First-principles data

| Formula | System | Functional | Remark | net Mo growth per cycle at 100 °C [atoms/nm²] |
|---|---|---|---|---|
| thermal ALD of Mo on Mo(110) from Mo(CO)6, then chd | doses: 10 Pa for 2 s then 100 Pa for 10 s, with 5 s purges, chd: 1,3-cyclohexadiene | a mean-field microkinetic model on rev-vdW-DF2 (worse than guessing on published processes) | this model missed its lab check; the model has no sink for the precursor's carbon, so any that stays limits growth; saturation is unsure, as dense layers rebuild the surface; no growth of Mo, with solid C favoured; that may be false, as this functional puts deposition too far uphill; not yet steady | 0.020 |